According to rev-vdW-DF2 on r2SCAN+rVV10 geometries, single Al atom on Se-deficient freestanding monolayer GaSe, one Se atom removed from the top surface (remark: the same calculation in r2SCAN+rVV10 missed its lab check; may not be converged) has an ETS − E_free atom for penetration through the sheet of -0.60 eV and an energy at the through-sheet saddle point with respect to an adatom on the defect-free sheet of 0.38 eV.

At the rev-vdW-DF2 on r2SCAN+rVV10 geometries level, one O atom on free-standing monolayer 1H-MoS2 with O in place of one S of the upper face (remark: r2SCAN+rVV10 missed the one such barrier measured; bonds of the sheet break open; changing places with one of the sheet's atoms may be far easier; partly strain, at r2SCAN+rVV10's lattice constant) shows a TS energy for crossing the sheet (free-atom reference) of -0.39 eV, an energy relative to ½ O2 (at the transition state for passing through) of 2.67 eV and an energy relative to an adatom on the pristine sheet (at the transition state for passing through) of 3.23 eV.

According to RPBE on r2SCAN+rVV10 geometries, single V atom on freestanding monolayer h-BN with one N vacancy (remark: the same calculation in r2SCAN+rVV10 missed its lab check; the top is a crossing of two electronic states) has an ETS − E_free atom for penetration through the sheet of -0.62 eV and an energy at the through-sheet saddle point with respect to an adatom on the defect-free sheet of -0.34 eV.

At the HSE06+rVV10 on r2SCAN+rVV10 geometries level, single Ni atom on freestanding monolayer 1H-MoSe2 with one Mo and three adjacent Se atoms removed from the upper face (remark: the same calculation in r2SCAN+rVV10 missed its lab check; the top is a crossing of two electronic states) shows an ETS − E_free atom for penetration through the sheet of -4.14 eV and an energy at the through-sheet saddle point with respect to an adatom on the defect-free sheet of -2.17 eV.